{"formula": "Mo(CO)5* dissociation to Mo(CO)4* + CO* on β-Mo2N(001) (Mo/N termination)", "xc": "optB88-vdW//rev-vdW-DF2", "remark": "this method puts whole depositions too far uphill; a bond is so stretched that an adsorbate may be little more than its pieces; a ligand is bound by another atom than usual", "reaction energy (each species adsorbed separately) [eV]": 0.00}
{"formula": "the reaction CH2CC(O)O* → CHCC(O)O* + H* on Ir(100)", "xc": "harmonic transition-state theory on r2SCAN+rVV10//rev-vdW-DF2", "remark": "the same calculation in rev-vdW-DF2 missed its lab check on barriers", "log10 of the forward rate constant in s⁻¹ (200 °C)": 10.0, "log10 of the forward rate constant in s⁻¹ (300 °C)": 10.5, "log10 of the forward rate constant in s⁻¹ (400 °C)": 10.9, "log10 of the backward rate constant in s⁻¹ (300 °C, per site at unit coverages)": 7.4}
{"formula": "Ruddlesden-Popper Sr4Ti3O10 with 2 Ti replaced by Zr per 2 formula units", "case": "lowest-energy arrangement found, stress-free, space group P21/c, axes of the ideal Ruddlesden-Popper cell with a ≤ b", "xc": "LDA", "remark": "not checked against measurements; the Ruddlesden-Popper cell can't hold tilts that may lower it", "lattice constant a [Å]": 3.903, "lattice constant b [Å]": 3.903, "lattice constant c [Å]": 28.242, "volume per formula unit [Å³]": 215.15, "mean bond angle at the anions that join octahedra [degrees]": 167.9, "largest deviation of a cell angle from 90° [degrees]": 0.1}
{"formula": "hydroxylated hexagonal La2O3(0001), with 10.0 OH per nm²", "case": "C atom (in C8H20N2OTa; bonded to 3 H and C; one of 5 alike) of the adsorbed product of the step O-Ta(NtBu)(NEt2)2* + H2O → O-Ta(NtBu)(NEt2)(OH)* + HNEt2 (earlier: Ta(NtBu)(NEt2)3 binds at O-H and loses NEt2 as HNEt2), coverage 0.83 per nm²", "xc": "r2SCAN ΔSCF on r2SCAN+rVV10 geometries", "remark": "not checked against measurements; one of several forms of this termination; the surface is metastable, as it has a lower form; the product may have lower forms; a little less sure, as it converged slowly", "core-level C 1s binding-energy shift (relative to C bonded to 3 H and C in gaseous Ta(NtBu)(NEt2)3, C-C 1.53 Å) [eV]": -1.34, "final-state (screening) part of the C 1s shift (relative to C bonded to 3 H and C in gaseous Ta(NtBu)(NEt2)3, C-C 1.53 Å) [eV]": -0.91}
{"formula": "Ti2N", "sg": "P42/mnm, tetragonal", "case": "interstitial boron (B_i) diffusion, ∥ [001] (fastest axis), P_B2H6 = P_H2 = 1 bar, dilute behavior assumed, formation of compound phases excluded", "xc": "r2SCAN + harmonic transition-state theory", "remark": "not checked against measurements; one saddle of the network is mostly a move of host atoms, with an assumed prefactor; beyond the dilute limit, so only a formal value", "log10 of the permeability in atoms/(m s) (100 °C)": 13.5, "log10 of the permeability in atoms/(m s) (400 °C)": 19.7, "log10 of the permeability in atoms/(m s) (800 °C)": 22.6}
{"formula": "surface-hydroxylated anatase TiO2(001) (4.7 OH_t/nm²)", "case": "surface Ti atom (bonded to 4 O, and to O of the adsorbate; 1.6 Å below the adsorbate-free surface's top heavy atom) beside the adsorbed product of the step OH* + HCOOH → O2CH* + H2O, adsorbed at a surface density of 0.78 × 10¹⁴ per cm²", "xc": "r2SCAN on r2SCAN+rVV10 geometries", "remark": "the real surface's full reconstruction is left out; the product may have lower forms", "Bader charge of Ti (ground state) [e]": 2.27, "Bader charge of Ti (with the core hole, counting its charge) [e]": 2.09}
{"formula": "amorphous multicomponent oxide with In, Ga and Zn cations in a mole ratio of 4:2:3", "case": "O atom (bonded to 3 In and 1 Zn; 3.39 Å from the defect) at an O vacancy with one H 3.5 Å away (charge -1; as H on metal; the missing O was bonded to 3 In and 1 Zn; the metals nearest to the vacant site are In at 1.9 Å, In at 2.2 Å, In at 2.2 Å, In at 2.4 Å and Zn at 2.9 Å)", "xc": "HSE06 on r2SCAN geometries", "remark": "such values missed their lab check; a learned potential made the glass; it may ionize in a larger cell; metals trap two of the electrons, and in HSE06 such forms are almost never as stable as charge +1", "quadrupole coupling C_Q of ¹⁷O [MHz]": 0.79}
{"formula": "bare θ-TaN(0001), ending in Ta", "case": "surface Ta atom (bonded to H and 3 N; level with the adsorbate-free surface's top heavy atom; one of 2 alike) beside reacted hexafluoroacetylacetone (enol) (split into C5HF6O2 (on Ta) and H (on Ta)), adsorbed at a surface density of 1.12 × 10¹⁴ per cm²", "xc": "r2SCAN on r2SCAN+rVV10 geometries", "remark": "the surface is metastable, as it has a lower form; other products may be lower", "Bader charge of Ta (ground state) [e]": 1.00, "Bader charge of Ta (with the core hole, counting its charge) [e]": 0.30, "range of the initial-state Ta 4f7/2 shifts over the like atoms (highest less lowest) [eV]": 0.05}
{"formula": "the reaction Ti(CH3CH(CH3)O)4* + H* → Ti(CH3CH(CH3)O)3* + CH3CH(CH3)OH* on Si-terminated C54-TiSi2(111)", "xc": "harmonic transition-state theory on rev-vdW-DF2", "remark": "this method missed its lab check on barriers; the saddle is only one stage's, and another may be higher; DFT didn't follow the whole path", "log10 of the forward rate constant in s⁻¹ (200 °C, per site at unit coverages)": -5.4, "log10 of the forward rate constant in s⁻¹ (300 °C, per site at unit coverages)": -2.2, "log10 of the forward rate constant in s⁻¹ (400 °C, per site at unit coverages)": 0.2}
{"formula": "reaction Al(CH3)3Cl* → Al(CH3)2Cl* + CH3* on Al-terminated D0₂₃-ZrAl3(110)", "xc": "rev-vdW-DF2", "Al-C distance in the transition state (breaking bond) [Å]": 3.11, "magnitude of the transition state's imaginary frequency (rigid slab) [cm-1]": 63, "net Bader charge on the adsorbate in the transition state [e]": -0.87, "zero-point correction to the forward barrier [eV]": -0.01}
{"formula": "bare Mo(110)", "case": "C atom (bonded to 3 H and C; one of 2 alike) of intact adsorbed HNEt2, coverage 0.89 per nm²", "xc": "PBEsol ΔSCF on r2SCAN+rVV10 geometries", "remark": "not checked against measurements", "core-level C 1s binding-energy shift (relative to C bonded to 3 H and C in gaseous HNEt2, after adding the adsorbate-free surface's work function) [eV]": -0.90}
{"formula": "elementary reaction CH3NH2* → CH3* + NH2* on the Sc–Si termination of ScSi(010) (indices for a cell with c < a < b)", "xc": "harmonic transition-state theory on optB88-vdW//rev-vdW-DF2", "remark": "the same calculation in rev-vdW-DF2 missed its lab check on barriers", "log10 of the forward rate constant in s⁻¹ (200 °C)": 0.3, "log10 of the forward rate constant in s⁻¹ (300 °C)": 2.5, "log10 of the forward rate constant in s⁻¹ (400 °C)": 4.1, "log10 of the backward rate constant in s⁻¹ (300 °C, per site at unit coverages)": -9.5, "log10 of the reaction probability per collision from the gas (300 °C)": -3.5}
{"formula": "an O vacancy with 2 N in place of 2 O beside it near the interface of amorphous HfO2 on amorphous InGa3Zn2O8", "case": "0.7 Å into the amorphous InGa3Zn2O8 from interface 1", "xc": "HSE06", "remark": "one site in one model; involves a charge at which two N have bonded as N2 or its anion; the defect moves or rebonds away from this site", "net spin moment (charge state +5) [μB]": 1, "largest Hirshfeld spin of one atom, on N (charge state +5) [μB]": 0.54}
{"formula": "NiSi", "sg": "Pnma, orthorhombic", "case": "N-O pair (both atoms off-center substitutionals on Ni sites), MnP structure, 96-atom host supercell", "xc": "PBEsol on rescaled r2SCAN geometries", "remark": "not checked against measurements; may include binding to the vacancies beside the guests; the two sharing one site, which wasn't tried, may be lower; the interaction reaches far, so further shells and periodic images may matter", "binding energy (of the most stable configuration found, positive if they attract) [eV]": 1.618}
{"formula": "NiSi2", "case": "A step (close-packed, with a square microfacet) on the (111) surface, fluorite structure, unreconstructed, one layer high", "xc": "RPBE on rescaled PBEsol geometries", "remark": "the same calculation in r2SCAN+rVV10 missed its lab check", "step formation energy per length (extrapolated to an isolated step from terraces 5.5 to 15.4 Å wide) [meV/Å]": 156.8}
{"formula": "isolated ruthenium adatom on the (111) surface of silver subjected to 3% tensile biaxial strain", "xc": "PBEsol", "remark": "the same calculation in r2SCAN+rVV10 missed its lab check on metal adatoms", "adsorption energy from the free atom (negative if bound) [eV]": -3.061}
{"formula": "amorphous oxide of In and Ga in the atomic ratio 1:1", "case": "Ga atom (neighbours O at 1.84, 1.85, 1.90 and 2.11 Å; H at 1.76 Å; nearest metal Ga at 2.88 Å; 1.76 Å from the defect) at interstitial H (charge -1; as H on metal; nearest metals Ga at 1.8 Å, In at 1.9 Å, In at 3.0 Å, In at 3.6 Å and In at 3.7 Å)", "xc": "LAK ΔSCF on r2SCAN geometries", "remark": "not checked against measurements; a learned potential made the glass; usually not the lowest form at this charge; includes a lasting rearrangement of the glass; without the cell's charged background, about 0.2 eV higher per unit of positive charge", "core-level Ga 2p binding-energy shift (relative to its element's mean in the defect-free film) [eV]": 0.07}
{"formula": "amorphous multicomponent oxide with In, Ga and Zn cations in a mole ratio of 5:1:6", "case": "O atom (bonded to 2 In and 2 Zn; to 1 In and 3 Zn without the defect; 2.64 Å from the defect) at an O vacancy holding two H (charge +2; as one H on metal and a hydroxyl; the missing O was bonded to 1 In and 2 Zn; nearest metals Zn at 1.9 Å, Zn at 2.0 Å, In at 2.2 Å, Zn at 2.7 Å and Zn at 3.1 Å)", "xc": "LAK on r2SCAN geometries", "remark": "such values missed their lab check; a learned potential made the glass", "quadrupole coupling C_Q of ¹⁷O [MHz]": -1.48}
{"formula": "β-Ga2O3", "sg": "C2/m", "case": "Ge on Ga's site next to Mg on Ga's site, charge 0, on the Ga site with 4 O at 1.84 to 1.87 Å and the Ga site with 6 O at 1.94 to 2.07 Å, atom: Ge with 4 O at 1.74 to 1.79 Å, part of the defect", "xc": "r2SCAN", "Bader charge of Ge (ground state) [e]": 2.44}
{"formula": "wurtzite AlN", "case": "chromium replacing aluminum, q = +2, S = 1/2, approximate Cs symmetry", "xc": "PBEsol on HSE06 geometries", "net spin on all the Al atoms [electrons]": 0.05, "net spin on all the Cr atoms [electrons]": 0.95, "net spin on all the N atoms [electrons]": 0.00}
{"formula": "(CH3)3CNH2 adsorbed on the (111) surface of rhodium precovered with 1.3 hfac per nm²", "case": "1.57 nm² cell, hfac: hexafluoroacetylacetonate", "xc": "r2SCAN+rVV10//rev-vdW-DF2", "remark": "the same calculation in rev-vdW-DF2 missed its lab check on clean surfaces; the slab's lower magnetic state isn't used", "adsorption energy (negative if bound) [eV]": -2.12}
{"formula": "a free-standing (100) film of 6 cation layers cut from antipolar orthorhombic (Pbca) Hf0.5Zr0.5O2", "case": "indexed on a 10.0 × 5.2 × 5.1 Å cell, Hf and Zr in alternate planes, with 1 × (3 O replaced by 2 N) on each face per 27 Å² cell", "xc": "r2SCAN+rVV10", "remark": "not checked against measurements; the bare film is only metastable", "energy change from the bare film (per 3 O replaced by 2 N, taking up NH3 and giving off H2O, negative if favorable) [eV]": 5.169, "change in ionisation energy from the bare film (from the bulk band edge, mean of both faces) [eV]": -1.01}
{"formula": "amorphous multicomponent oxide with In, Ga and Zn cations in a mole ratio of 1:1:4", "case": "Zn atom (bonded to 4 O; 3.87 Å from the defect) at an O vacancy holding one H (charge -1; as H on metal; the missing O was bonded to 1 In and 3 Zn; nearest metals Zn at 1.7 Å, Zn at 1.9 Å, Zn at 2.0 Å, In at 2.4 Å and Zn at 3.6 Å)", "xc": "r2SCAN", "remark": "not checked against measurements; a learned potential made the glass; it may ionize in a larger cell; metals trap two of the electrons, and in HSE06 such forms are almost never as stable as charge +1; includes a lasting rearrangement of the glass; without the cell's charged background, about 0.2 eV higher per unit of positive charge; with the core hole its sign may differ", "initial-state Zn 1s binding-energy shift (relative to its element's mean in the defect-free film) [eV]": 0.06, "initial-state Zn 1s binding-energy shift (relative to the same atom without the defect) [eV]": -0.28}
{"formula": "gaseous FeCpMe(CO)", "case": "name: carbonyl(cyclopentadienyl)(methyl)iron", "xc": "G0W0@ωB97X-D3(BJ)//ωB97X-D3(BJ)", "remark": "not checked against measurements", "binding energy of occupied level 7 (counted from the highest, with levels of like energy grouped) [eV]": 9.2, "binding energy of occupied level 8 (counted from the highest, with levels of like energy grouped) [eV]": 9.3, "binding energy of occupied level 9 (counted from the highest, with levels of like energy grouped) [eV]": 9.4, "binding energy of occupied level 10 (counted from the highest, with levels of like energy grouped) [eV]": 9.5, "binding energy of occupied level 11 (counted from the highest, with levels of like energy grouped) [eV]": 10.2, "binding energy of occupied level 12 (counted from the highest, with levels of like energy grouped) [eV]": 10.6}
{"formula": "gas-phase reaction Mo(N(CH3)2)4 + cyclo[NHSiH2NHSiH2] → Mo(NHSiH2NHSiH2N(CH3)2)(N(CH3)2)3", "case": "second reactant: a molecular model of a silazane ring of two Si; surface modeled: silicon nitride", "xc": "transition-state theory with Eckart tunneling on PW6B95-D3(BJ)//ωB97X-D3(BJ)", "remark": "not checked against measurements; a structure keeps a stray imaginary mode; part of the path wasn't followed, so the barrier may be higher; one step's saddle wasn't found in DFT; overstated, as the saddle lies below the reactants", "log10 of the rate constant in cm³ molecule⁻¹ s⁻¹ (100 °C, high-pressure limit)": -15.7, "log10 of the rate constant in cm³ molecule⁻¹ s⁻¹ (200 °C, high-pressure limit)": -15.7, "log10 of the rate constant in cm³ molecule⁻¹ s⁻¹ (300 °C, high-pressure limit)": -15.6, "log10 of the rate constant in cm³ molecule⁻¹ s⁻¹ (400 °C, high-pressure limit)": -15.5}
{"formula": "Ge substituting for Al at the Σ5 (310)[001] symmetric tilt grain boundary in CsCl-type RhAl", "case": "substituting on the most open Al site, one solute atom per 0.84 nm²", "xc": "r2SCAN", "remark": "not checked against measurements", "segregation energy from a substitutional site in bulk RhAl (negative if bound) [eV]": -0.70}
{"formula": "entrance-channel complex of the gas-phase HfH2I2 + BH3 → HfH3I + BH2I exchange reaction", "case": "S = 0", "xc": "ωB97X-D3(BJ)", "H-B Mayer bond order (additional bond between the two reactants)": 0.64, "total Hirshfeld charge on the first reactant's atoms [e]": 0.13}
{"formula": "monoclinic HfO2", "sg": "P21/c", "case": "Ca on Hf's site", "xc": "HSE06", "remark": "this charge state isn't settled", "distance from the Ca atom to its nearest neighbour, O (charge +2) [Å]": 2.16, "displacement of the Ca atom from the lattice site (charge +2) [Å]": 0.14}
{"formula": "initially bare Ge(100), with buckled dimers (p(2×2)), then modified (added HF: 1.6 per nm²)", "case": "recoil ejection of F from the surface, kick along the outward normal to the F atom, which has 1 F-Ge bond to the surface and is outermost, 1.28 nm² cell at 0 K", "xc": "r2SCAN", "remark": "this method missed its lab check on differences between elements' cohesive energies", "frozen-atom removal energy (to take neutral F far away with every atom frozen) [eV]": 4.86}
{"formula": "β-Si3N4(0001) functionalized with NH2 at 6.0/nm² and NH at 6.0/nm²", "case": "band of the twist of NH2 bonded to Hf and Si (mixed with the rock of NH2 bonded to Hf and Si; the lower in wavenumber of 2 such; one mode per cell) at the reacting site before the step N-HfCl(NH2)2* + NH3 → N-Hf(NH2)3* + HCl (earlier: HfCl4 binds at N-H and loses Cl as HCl, then NH3 replaces the grafted group's Cl with NH2, releasing HCl (twice)), in-plane cell area of 1.5 nm²", "xc": "PBEsol", "remark": "not checked against measurements", "infrared intensity (per cell, field normal to the surface) [km/mol]": 0.7}
{"formula": "HF + H3PO4 attack on the B-O bond of the borosilicate glass cluster BF2-OSi(OH)3, aqueous phase", "case": "3 extra explicit H2O, [preassociated etchant] = 1 M, associative mechanism", "xc": "r2SCAN-D4/SMD//B3LYP-D4", "remark": "this method missed its lab check; rough, as its top isn't a saddle", "Gibbs energy barrier at 25 °C (largest rise from the reactants or any minimum reached first) [kJ/mol]": 86.1, "log10 of the Eyring rate per bond in s⁻¹ (25 °C, 1 mol/L of preassociated etchant)": -2.3}
{"formula": "Pt", "sg": "Fm-3m, cubic", "case": "substitutional Ar (Pt site) at the 1/2⟨110⟩ dislocation of 60° character, b = 1/2⟨110⟩, line direction ⟨110⟩, slip plane (111), defect spacing of 8.3 Å along the line", "xc": "RPBE on PBEsol geometries", "remark": "the same calculation in r2SCAN missed its lab check in other metals", "binding energy to the dislocation (positive if they attract) [eV]": 1.82}